Simulation summary

formula & space group & case & experiment & method & result \\
\hline
tetragonal SrTiO₃ & - & (100) slab, 8.2 Å film & SrTiO3 (Pm-3m): electron affinity = 3.9 eV & PBEsol & electron affinity 3.7 eV \\
Au2Cu3 & C2/m & - & - & PET-OMat-S (machine-learned potential) & lowest optical phonon at the zone centre (negative if imaginary) 65.05 cm⁻¹ \\